Computed values

Task: estimate the r²SCAN result for a two-dimensional crystal of GeHgSe2 (bilayer, one layer rotated by 180°, Se directly above Se) (remark: doubtful: the smearing may have much effect on the result).
Answer: electron affinity 5.71 eV

Q: What does r²SCAN give for GeHfO8SiSn (space group Cmm2, No. 35) ((1+1) SL)?
A: The mean distance from Hf to its 6 nearest neighbours is 2.049 Å.